formula & symmetry & system & method & remark & result \\
\hline
Mo3RbS3 & P63/m & point defect Mn_{Mo}, 8.33% Mn & DFT-r2SCAN & doubtful: the moment doesn't fit the electron count, so bands are partly filled on this k-mesh & total spin magnetic moment of the cell 1.667 Bohr magnetons; largest local magnetic moment (spin contribution) 2.584 Bohr magnetons \\
Rb$_{4}$KH$_{5}$ & #166 & neutral vacant rubidium site (Va$_{Rb}$) (site 2 of 2), supercell size: 40 atoms & DFT-r2SCAN & - & total spin magnetic moment of the cell 0.999 Bohr magnetons; largest local magnetic moment (spin contribution) 0.125 Bohr magnetons \\
Ba$_{2}$LaTaO$_{6}$ & #12 & molybdenum-on-tantalum substitution (Mo$_{Ta}$), 1 out of 4 & DFT-r2SCAN & - & total spin magnetic moment of the cell 1 Bohr magnetons; largest local magnetic moment (spin contribution) 0.575 Bohr magnetons \\
TiSnS4 & P-3m1 & Al substituting for Ti, 12.5% Al & HSE12s & doubtful & total spin magnetic moment of the cell 0.500 Bohr magnetons; largest local magnetic moment (spin contribution) 0.083 Bohr magnetons \\
wolframite-type scandium niobate & - & hafnium-on-scandium substitution (Hf$_{Sc}$), 1 out of 4 & r2SCAN+rVV10 & - & total spin magnetic moment of the cell 1 Bohr magnetons; largest local magnetic moment (spin contribution) 0.424 Bohr magnetons \\
beta-ferrous sulfate & - & lithium-on-iron substitution (Li$_{Fe}$), 1 out of 8 & r2SCAN+rVV10 & - & total spin magnetic moment of the cell 29 Bohr magnetons; largest local magnetic moment (spin contribution) 3.649 Bohr magnetons \\
breyite (calcium metasilicate) & - & bismuth-on-calcium substitution (Bi$_{Ca}$) (site 1 of 3), 1 out of 6 & AM05 & - & total spin magnetic moment of the cell 0.999 Bohr magnetons; largest local magnetic moment (spin contribution) 0.575 Bohr magnetons \\
K$_{4}$BeAs$_{2}$ & #166 & neutral beryllium antisite on the arsenic site (Be$_{As}$), supercell size: 49 atoms & DFT-PBEsol & - & total spin magnetic moment of the cell 3 Bohr magnetons; largest local magnetic moment (spin contribution) 0.365 Bohr magnetons \\
AgAlTe2 & I-42d & Zr substituting for Al, 1 in 10 & DFT-PBEsol & - & total spin magnetic moment of the cell 1 Bohr magnetons; largest local magnetic moment (spin contribution) 0.567 Bohr magnetons \\
M'-lutetium tantalate & #13 & cerium-on-lutetium substitution (Ce$_{Lu}$), 1 out of 4 & DFT-PBEsol & - & total spin magnetic moment of the cell 1 Bohr magnetons; largest local magnetic moment (spin contribution) 0.810 Bohr magnetons \\
3C-silicon carbide & - & vanadium-on-silicon substitution, 3.7% V-doped & r2SCAN+SOC & - & total spin magnetic moment of the cell 0.991 Bohr magnetons; largest local magnetic moment (spin contribution) 0.965 Bohr magnetons; magnitude of the largest atomic orbital magnetic moment 0.019 Bohr magnetons \\
MgZn$_{5}$S$_{5}$Se & #156 & bismuth-on-selenium substitution (Bi$_{Se}$), 1 out of 4 & DFT-r2SCAN & doubtful: the moment doesn't fit the electron count, so bands are partly filled on this k-mesh & total spin magnetic moment of the cell 0.778 Bohr magnetons; largest local magnetic moment (spin contribution) 0.198 Bohr magnetons \\